In5Al2P4As3 (R3m) by HSE06 hybrid DFT → computed E_g 1.29 eV
Ba3BeN2S (P4/mmm) by HSE06 hybrid DFT (remark: without LO-TO splitting) → highest optical phonon frequency at Γ 1158 cm^-1
Zn5Ag3Al4 (Cm) by r2SCAN meta-GGA → volume 15.7 A^3/atom
BeZn3Te4 (P-4m2), -1.2% biaxial strain in the (100) plane by r2SCAN meta-GGA → static ε_r 9.8
LuLiO2 (P6_3/mmc) by PBEsol+U+D3 → computed min. direct gap 2.704 eV
SrIrSn (P4/nmm) by BEEF-vdW → density of states within about 0.2 eV of the Fermi energy 0.586 states/eV per atom
MgLaCu2 (Fm-3m) by r2SCAN meta-GGA → unit-cell parameter a 6.876 Å, density 5.932 g cm⁻³, mean NN distance 2.977 Å, shortest center-to-vertex distance in the Mg coordination polyhedron 2.977 Å, longest Mg–X distance (X = first-shell neighbor) 2.977 Å
InGa5Sb6 (P3m1), -3% biaxial strain in the (10-10) plane, other dimensions held by PET-OMat-S (machine-learned potential) (remark: without LO-TO splitting) → highest optical phonon frequency at Γ 223 cm^-1
Fr2AgGaF6 (Fm-3m) by r2SCAN+D3(BJ)-ATM → heat of formation -2.68 eV per atom
FrRbK2OI2 (I4mm) by r2SCAN meta-GGA → computed min. direct gap 1.659 eV
PdAg3 (I4/mmm) by DFT (PBEsol) → (ρλ)_ab 10.25 10⁻¹⁶ Ω m², bulk resistivity × MFP, c direction 9.311 10⁻¹⁶ Ω m²
GaAuO3 (Cmmm) by DFT-LDA (remark: doubtful) → hole effective mass m_h* harmonically averaged over directions 1.714 mₑ
Ca2RhPt3 (R-3m) by r2SCAN meta-GGA → unit-cell parameter a 5.386 Å, c-axis lattice parameter 13.14 Å, density 11.60 g cm⁻³, mean NN distance 2.837 Å, shortest center-to-vertex distance in the Ca coordination polyhedron 3.140 Å, longest Ca–X distance (X = first-shell neighbor) 3.304 Å
ScAlN2 (P-4m2), -2% biaxial strain in the (001) plane by DFT (PBEsol) → lowest optical phonon frequency at Γ (imaginary shown as negative) 255.3 cm^-1, mean phonon thermal conductivity κ_ph at a temperature of 300 K 85.52 W m⁻¹ K⁻¹, κ_L (⊥ c, 300 K) 101.0 W m⁻¹ K⁻¹, lattice thermal conductivity in the c direction at 300 K 54.63 W m⁻¹ K⁻¹, lattice thermal conductivity (κ_xx + κ_yy + κ_zz)/3 at 300 K with one isotope per element 85.58 W m⁻¹ K⁻¹
CsKRbBiF6 (R3) by r2SCAN meta-GGA (remark: doubtful) → hole effective mass m_h* harmonically averaged over directions 3.236 mₑ
Li2Be2PAs (P4mm) by DFT (PBEsol) → bulk modulus B 60 GPa
Sn2AuI7 (P-1) by DFT (PBEsol) → volume 36.7 A^3/atom
Ti3S4Se2 (P3m1) by r2SCAN+rVV10 (remark: without LO-TO splitting) → highest optical phonon frequency at Γ 387 cm^-1
Zn2Y2Cu2As3P (Cm), +2% biaxial strain in the (001) plane by r2SCANh+SOC → computed E_g 0.46 eV
SrCa2Ga3 (P4/mmm) by r2SCAN meta-GGA → density 4.035 g cm⁻³, mean NN distance 3.192 Å, unit-cell parameter a 3.711 Å, c-axis lattice parameter 11.26 Å, average Ga-site bond length (first coordination sphere) 3.405 Å
CaTiB4 (P6/mmm) by HSE06 hybrid DFT → density of states within about 0.2 eV of the Fermi energy 0.252 states/eV per atom, Voigt–Reuss–Hill shear modulus 181.8 GPa, VRH Young's modulus 409.7 GPa, elastic tensor component C11 498.0 GPa, elastic tensor component C12 50.50 GPa, elastic tensor component C13 50.39 GPa
dititanium carbide (P-3m1) by r2SCAN meta-GGA → volume 13.3 A^3/atom
B4PAs2Sb (Pmm2) by PET-OMAD-S (machine-learned potential) (remark: without LO-TO splitting) → highest optical phonon frequency at Γ 743 cm^-1
Sc3NiCu2 (Cmmm), +3% biaxial strain in the (001) plane by DFT (PBEsol) (remark: doubtful) → ΔE vs. the undeformed cell 12.62 meV atom⁻¹
Cs2LiAlCl6 (Fm-3m) by DFT (PBEsol) → volume 24.8 A^3/atom
GaAl3As2BiSb (Cm) by r2SCAN meta-GGA (remark: without LO-TO splitting) → highest optical phonon frequency at Γ 353 cm^-1
Ir4Bi4TeSe3 (R3) by LDA (VWN) → computed min. direct gap 0.882 eV
Cu2CdCl4 (P-42m), on the lattice of Cu2ZnCl4 by r2SCAN+D3(BJ) (remark: doubtful) → direction-averaged optical dielectric constant 3.991, long-wavelength refractive index n_∞ averaged over polarisation directions 1.998
AuHg2BSe2S2 (Pmn2_1) by HSE06 hybrid DFT (remark: doubtful) → hole effective mass m_h* harmonically averaged over directions 0.771 mₑ
Ca2PdAuP2 (P-6m2) by DFT (PBEsol) → lowest optical phonon frequency at Γ (imaginary shown as negative) 65.36 cm^-1, ab-plane electron-phonon resistivity at 300 K 10.61 μΩ cm, λ_ep 0.250, 300 K electron mean free path 14.93 nm
Ba2Sr2SbBr5 (Immm) by r2SCAN meta-GGA → direction-averaged optical dielectric constant 3.868, long-wavelength refractive index n_∞ averaged over polarisation directions 1.967
RbLiZnS2 (C2/c) by DFT-LDA → heat of formation -1.22 eV per atom